1. IrPd (110) (P4/mmm), 5.8 Å film: DFT (PBE) γ_surf 2.10 J m⁻²
2. wurtzite ZnO (101̄0), 11.2 Å film: DFT (PBEsol) γ_surf 1.00 J m⁻²
3. AlBAsSb (R3m), (11-20) surface, 7.8 Å film: SevenNet-0 (machine-learned potential) γ_surf 0.19 J m⁻²
4. MnFeTe₂ (101̄0) (P3̄m1), 7.0 Å film: DFT (LDA) (remark: doubtful: it includes the strain energy of another functional's geometry) γ_surf 0.87 J m⁻²
5. TiSi (010) (Cmmm), 8.4 Å film: DFT (PBEsol) (remark: doubtful: it includes the strain energy of another functional's geometry) γ_surf 1.40 J m⁻²
6. YCoC2 (Amm2), (010) surface, 4.5 Å film: DFT (r2SCAN) (remark: doubtful: it includes the strain energy of another functional's geometry) γ_surf 2.39 J m⁻²
7. Pb₃SSe₂ (112̄0) (P3̄m1), 8.7 Å film: MACE-MPA-0 (machine-learned potential) γ_surf 0.21 J m⁻²
8. W2MoSi6 (C222), (001) surface, 19.9 Å film: DFT (LDA) (remark: doubtful: it includes the strain energy of another functional's geometry) γ_surf 2.40 J m⁻²
9. Ni₂InSb (100) (Pmn2₁), 3.8 Å film: PET-OMat-S (machine-learned potential) γ_surf 0.78 J m⁻²
10. WMo₂ (001) (Fmmm), 19.9 Å film: PET-OMat-S (machine-learned potential) γ_surf 2.80 J m⁻²
11. NiZnSn₂ (101̄0) (P3̄m1), 7.2 Å film: DFT (PBE) (remark: doubtful: it includes the strain energy of another functional's geometry) γ_surf 0.79 J m⁻²
12. W₃Mo₂Si₁₀ (100) (C2/m), 8.3 Å film: DFT (r2SCAN) (remark: doubtful: it includes the strain energy of another functional's geometry) γ_surf 2.58 J m⁻²
13. TiSnS₄ (110) (Imma), 7.6 Å film: SevenNet-0 (machine-learned potential) γ_surf 0.26 J m⁻²
14. tetragonal Sr₂MgWO₆ (100), 11.1 Å film: DFT (PBEsol) γ_surf 1.40 J m⁻²
15. GaAlNP (112̄0) (R3m), 10.3 Å film: PET-MAD-S 1.6 (machine-learned potential) γ_surf 0.42 J m⁻²
16. nickeline (NiAs), (101̄0) face, 15.6 Å film: MACE-MPA-0 (machine-learned potential) γ_surf 0.79 J m⁻²
17. WMoGeSi₃ (010) (Amm2), 6.8 Å film: r2SCAN+rVV10 (remark: doubtful: it includes the strain energy of another functional's geometry) γ_surf 2.49 J m⁻²
18. L12 Pd₃Au (111), 9.1 Å film: DFT (LDA) (remark: doubtful: it includes the strain energy of another functional's geometry) γ_surf 1.75 J m⁻²
19. Mn₃Ir (0001) (P6₃/mmc), 4.0 Å film: CHGNet 0.3.0 (machine-learned potential) γ_surf 1.44 J m⁻²
20. GaAl₃PSb₃ (010) (Cm), 10.6 Å film: PET-MAD-S 1.6 (machine-learned potential) γ_surf 0.63 J m⁻²
21. Co2AgCu4 (C2/m), (100) surface, 10.5 Å film: vdW-DF-C09 (remark: doubtful: it includes the strain energy of another functional's geometry) γ_surf 2.52 J m⁻²
22. YAgPb (101̄0) (P6̄2m), 13.1 Å film: DFT (PBE) γ_surf 1.02 J m⁻²
23. CrGeTe₂ (100) (Pnnm), 10.2 Å film: DFT (PBE) γ_surf 0.30 J m⁻²
24. Co₃Pd (100) (Imm2), 7.7 Å film: DFT (PBEsol) γ_surf 2.48 J m⁻²
25. Zr₃CN₂ (101̄0) (P3̄m1), 11.3 Å film: PET-OMAD-S (machine-learned potential) γ_surf 3.03 J m⁻²
26. C40 CrSi2 (P6222), (0001) surface, 10.6 Å film: BLYP (remark: doubtful: it includes the strain energy of another functional's geometry) γ_surf 1.18 J m⁻²
27. CrB-type VB (001) (Cmcm), 4.5 Å film: DFT (PBEsol) (remark: doubtful: it includes the strain energy of another functional's geometry) γ_surf 4.23 J m⁻²
28. Cu2SnS3 (Cc), (010) surface, 5.7 Å film: PBE+D3(BJ) (remark: doubtful: it includes the strain energy of another functional's geometry) γ_surf 0.69 J m⁻²
29. Au (111) (Fm3̄m), 11.8 Å film: DFT (PBEsol) γ_surf 0.95 J m⁻² [expt.: Au (Fm-3m): mean surface energy = 1.41 J/m² (at melting point, in vacuum, zero creep)]
30. Mn₂Fe₃ (001) (C2/m), 13.3 Å film: DFT (PBEsol) γ_surf 3.07 J m⁻²
31. In (Im-3m), (111) surface, 7.7 Å film: PET-OMAD-S (machine-learned potential) γ_surf 0.46 J m⁻² [expt.: In (I4/mmm): mean surface energy = 0.674 J/m² (high temperature, near melting point)]
32. fcc Al (001), 6.0 Å film: DFT (LDA) γ_surf 1.08 J m⁻² [expt.: Al (Fm-3m): mean surface energy = 1.08 J/m² (solid at melting point)]